Compound; Space group; Theory; Field gradient Vzz (Na) [×10²¹ V/m²]; Field gradient's asymmetry (Na); Quadrupole coupling size (Na) [MHz]; Highest NQR line (Na) [MHz]
NaBa3Y3Si6O20; Ama2; r2SCAN; -0.69; 0.22; 1.72; 0.869